Simulation summary

At the rev-vdW-DF2 level, the reaction CH2CHC(CCH)CHC* + O* → CHCHC(CCH)CHC* + OH* on the Ru(10-15) surface (remark: this method missed its lab check) shows an activation barrier from the separately adsorbed reactants of 1.73 eV.

At the r2SCAN-D4//ωB97X-D3(BJ) level, the gas-phase dissociative ionization e⁻ + SnCl3(NMe2) → SnCl3⁺ + NMe2 + 2 e⁻ (remark: not checked against measurements) shows a thermochemical threshold energy at 0 K of 10.95 eV.

At the HSE level, Si_2O≡Si dangling bond near the interface in Si(001)/SiO2/HfO2 (0.6 Å into the Si from interface 1, the upper (001) face of Si against SiO2, total charge 0, reaction: Si-H + HCl → Si-Cl + H2) (remark: one path at one site in one model; the products have a lower arrangement; not checked against measurements) shows an energy of the final state relative to the neutral passivated site alone and HCl in the gas of 0.29 eV.

According to HSE06 on r2SCAN geometries, an O atom (bonded to 1 In and 2 Ga; 3.26 Å from the defect) at an O vacancy (charge +2; the missing O was bonded to 1 Ga and 2 Zn; nearest metals Zn at 2.0 Å, Ga at 2.1 Å, Zn at 2.3 Å, In at 3.5 Å and Ga at 3.6 Å) in In-Ga-Zn oxide (amorphous, 4:2:3 metal atomic ratio) (remark: such values missed their lab check; a learned potential made the glass) has a quadrupole coupling C_Q of ¹⁷O of 4.42 MHz.

At the r2SCAN+rVV10 level, the etch step (*C)2SiF2 + HF(g) → (*C)SiF3 + *CH (HF breaking the Si-C back bond; once the site has reacted with 1 HF) on 4H-SiC(0001) slab whose top-layer Si atoms are each capped with a single H (A_cell = 0.98 nm²) (remark: on the hexagonally stacked one of this polytype's two terraces) shows a Si-F distance at the transition state (a bond that the reaction forms) of 1.89 Å, a C-H distance at the transition state (a bond that the reaction forms) of 1.46 Å, a F-H distance at the transition state (a bond that the reaction breaks) of 1.11 Å, a Si-C distance at the transition state (a bond that the reaction breaks) of 2.15 Å and a lower bound on the transition state's imaginary frequency of 849 cm-1.

At the rev-vdW-DF2//r2SCAN+rVV10 level, the reaction O(surface) + 1/2 S2(g) → S(surface) + 1/2 O2(g) on surface obtained from bare amorphous InGaZnO4 by removing 1.7 O per nm² and filling the vacated sites with S (1.16 nm² slab cell) (remark: not checked against measurements; one patch of a glass that a learned potential made) shows a mean reaction energy (from zero up to this coverage) of 0.34 eV.

At the ωB97M-V//r2SCAN+rVV10 level, NH3 on GaN(0001) with 0.75 F per top Ga atom (associative (non-dissociative) adsorption at 0.95 nm⁻²) (remark: not checked against measurements; the slab has an unscreened polarization field; a bond of the surface opens) shows an adsorption energy (negative if bound) of -2.50 eV.

At the r2SCAN-D4//ωB97X-D3(BJ) level, the gas-phase dissociative electron attachment e⁻ + GaMe(OAc) → Ga(OAc)⁻ + CH3 (remark: not checked against measurements) shows a thermochemical threshold energy at 0 K of 0.95 eV.

At the r2SCAN+rVV10 level, a freestanding (101)-oriented tetragonal HfO2 (P42/nmc) thin film with a thickness of 5 cation layers (Miller indices referred to a 3.6 × 3.6 × 5.2 Å cell, 6 H2O adsorbed per 45 Å² surface cell on each side) (remark: not checked against measurements) shows a mean bond length of OH bound to 3 cations (at the surface) of 2.34 Å, a mean Bader charge of OH bound to 3 cations (at the surface) of -0.71 e, a mean Bader charge of H2O bound to no cations (at the surface) of 0.00 e, a mean bond length of H2O bound to 1 cation (at the surface) of 2.50 Å and a mean Bader charge of H2O bound to 1 cation (at the surface) of -0.02 e.

At the r²SCAN level, a substrate-free layer, 1.81 nm thick, parallel to the (110) plane of MoSi2 (molybdenum disilicide) (I4/mmm) (slab of 8 atomic layers, ordered H adlayer (5.6 atoms/nm²) on the top surface, 300 K, transport along [1-1-1]) (remark: not checked against measurements) shows a ballistic conductance per width (Fermi level shifted by -0.2 eV) of 7.59 G₀/nm, a ballistic conductance per width (Fermi level shifted by -0.1 eV) of 5.99 G₀/nm, a ballistic conductance per width (Fermi level shifted by +0.1 eV) of 5.82 G₀/nm and a ballistic conductance per width (Fermi level shifted by +0.2 eV) of 6.08 G₀/nm.

At the optB88-vdW//r2SCAN+rVV10 level, the reaction O-H* + HfCl4 → O-HfCl3* + HCl at a full inhibitor layer of butylphosphonic acid (bound by BuPO3H2 + OH* → PC4H10O3* + H2O; 5.4 per nm²) on amorphous Al2O3 film surface with an areal OH density of 7.2/nm² (in-plane cell area 1.11 nm²) (remark: not checked against measurements; from a constrained structure, not a true saddle; one patch of a glass that a learned potential made; the reference layer relaxed to a lower form; the slab has a lower form) shows a transition-state energy (relative to the separated reactants) of 6.37 eV, an activation barrier (from the adsorbed state) of 6.92 eV and a shift of the transition-state energy by the inhibitor (inhibited less uninhibited surface, each at its best site) of 7.89 eV.

According to LAK on r2SCAN geometries, an O atom (bonded to 3 Ga; 3.93 Å from the defect) at interstitial H (charge +1; as a hydroxyl; nearest metals In at 2.5 Å, Ga at 2.5 Å, In at 2.6 Å, Ga at 3.0 Å and Ga at 3.0 Å) in In-Ga-Zn oxide (amorphous, 1:2:1 metal atomic ratio) (remark: such values missed their lab check; a learned potential made the glass; includes a lasting rearrangement of the glass) has a quadrupole coupling C_Q of ¹⁷O of 5.62 MHz.

According to r²SCAN, a Si dangling bond backed by two Si and one O near the SiO2/Si0.75Ge0.25(001) interface, with the Si0.75Ge0.25 strained to Si (at a depth of 0.8 Å in the Si0.75Ge0.25 from interface 2) (remark: one site in one model; shallow levels aren't counted) has a stable charge with the Fermi level at the VBM of Si0.75Ge0.25 of 1 e and a stable charge with the Fermi level at the CBM of Si0.75Ge0.25 of 0.00 e.

According to r²SCAN, a Ga atom (bonded to 4 O at 1.82 to 1.92 Å) in amorphous In-Ga-O with In:Ga = 3:1 (defect-free quenched configuration #1) (remark: such values missed their lab check; a learned potential made the glass) has a quadrupole coupling C_Q of ⁷¹Ga of 17.6 MHz and a field-gradient asymmetry η of 0.64.

At the LDA level, an anatase TiO2 supercell of 8 formula units with 1 V substituting for Ti and 1 N for O (minimum-energy arrangement among those tried, cell and ions relaxed to zero stress, Cm, a ≤ b along the undistorted anatase axes, single-domain state, fixed cell, 0 K) (remark: the same calculation in r2SCAN+rVV10 missed its lab check) shows a mean static permittivity of 42.6, a static permittivity along a of 49.9, a static permittivity along b of 48.8 and a static permittivity along c of 29.0.

According to HSE06+rVV10 on r2SCAN+rVV10 geometries, one Pb atom on a freestanding ML h-BN membrane with a tetra-vacancy (B site and its three nearest-neighbour sites empty) (adsorbed state, 68-atom supercell of the sheet) has a highest filled level relative to the vacuum (on the atom's side) of -3.90 eV and a lowest empty level relative to the vacuum (on the atom's side) of -2.60 eV.

According to rev-vdW-DF2//r2SCAN+rVV10, the reaction H(g) + Cl* → HCl(g) (abstraction by a radical) at a surface Si atom on Cl-terminated Si0.5Ge0.5(001)-(2×1) at the in-plane lattice parameter of Si (−2.0% strain) (in-plane supercell area 2.36 nm²) (remark: not checked against measurements; one random arrangement of the alloy) has an adsorption energy before reaction (negative if bound) of -0.05 eV, a reaction energy (from the separated reactants to the separated products) of -0.50 eV, a reaction energy (from the separated reactants to the adsorbed products, before desorption) of -0.79 eV and a desorption energy of the gaseous product of 0.28 eV.

At the r2SCAN+rVV10 level, β-Si3N4(0001) with 6.0 OH and 6.0 NH per nm², in which F has replaced 2.0 OH per nm² (1.50 nm² slab cell) (remark: the starting surface has a lower form) shows a number of broken back bonds in the cell of 0.0.

According to GGA-PBEsol, antipolar orthorhombic (Pbca) ZrO2 with Sn on 6.25% of the cation sites and uncompensated vacancies on 1.56% of the O sites (stress-free, one quasi-random Zr30Sn2O63 cell) (remark: not checked against measurements) has a calculated band gap (counting any defect levels) of 2.35 eV.

At the r2SCAN+rVV10 level, the perovskite modification of TbScO3 (unstressed Pnma phase) (remark: not checked against measurements; 4f levels left out) shows a share of O in the valence band edge of 0.95, a share of Sc in the conduction band edge of 0.82, a share of Tb in the conduction band edge of 0.10 and a share of O in the conduction band edge of 0.08.

According to GGA-PBEsol, polar orthorhombic (Pca21) HfO2 with Y on 6.25% of the cation sites and Ta on 6.25% of the cation sites (at zero stress, single quasirandom Hf28Y2Ta2O64 supercell without domain walls, tensor axes: 1 long axis, 3 along P (P = 0 in fluorite)) (remark: not checked against measurements) has an elastic constant C44 of 89 GPa, an elastic constant C55 of 89 GPa and an elastic constant C66 of 129 GPa.

At the harmonic transition-state theory on RPBE//rev-vdW-DF2 level, the step in which adsorbed Al(C2H5)3 and adsorbed RhF6 react to give adsorbed Al(C2H5)3F and adsorbed RhF5 on Al/Rh-terminated RhAl(110) (remark: a bond is so stretched that an adsorbate may be little more than its pieces; the saddle is mainly another motion than the bond's breaking; further bonds break past the saddle) shows a log10 of the backward rate constant in s⁻¹ (300 °C, per site at unit coverages) of -16.1.

At the r2SCAN+rVV10 level, fluorinated MgO(111), with 13.1 bridging F per nm², after replacing 2.2 O per nm² by 2 F each (0.92 nm² cell) (remark: a rebuilt layer, which a real surface needn't reach) shows a highest occupied level of the slab's upper half (relative to vacuum) of -6.46 eV and a lowest unoccupied level of the slab's upper half (relative to vacuum) of -1.62 eV.

At the HSE06 on r2SCAN geometries level, a Ga atom (bonded to 4 O; 2.36 Å from the defect) at interstitial H (charge -1; as a hydroxyl; nearest metals Ga at 2.4 Å, Ga at 2.4 Å, Ga at 2.8 Å, Ga at 3.0 Å and Ga at 3.3 Å) in glassy Ga2O3 (remark: such values missed their lab check; a learned potential made the glass; metals trap two of the electrons, and in HSE06 such forms are almost never as stable as charge +1; includes a lasting rearrangement of the glass) shows a quadrupole coupling C_Q of ⁷¹Ga of -15.3 MHz.